DFT results

[r2SCAN+U+rVV10] K₄TlMn₃Br₁₂ in Im3̄m, no. 229: avg. Bader vol. (K) = 25.6 Å³, avg. Bader vol. (Tl) = 22.4 Å³, avg. Bader vol. (Mn) = 11.8 Å³, avg. Bader vol. (Br) = 39.3 Å³
[r2SCAN] Ti₆CO₃N₂ in C2/m, no. 12: avg. Bader vol. (Ti) = 8.2 Å³, avg. Bader vol. (C) = 11.9 Å³, avg. Bader vol. (O) = 11.4 Å³, avg. Bader vol. (N) = 11.0 Å³